Simulation summary

Formula	Symmetry	System	Functional	Remark	Result
TiNi4Cu	F-43m	-	LDA	-	density of states within about 0.4 eV of the Fermi level 0.750 states/eV per atom
CdCu₂Ca₅	#140	point defect v_Cd⁰, 32-atom cell, μi = μi(pure element)	HSE06	doubtful: it includes the strain energy of another functional's geometry	formation energy 1.28 eV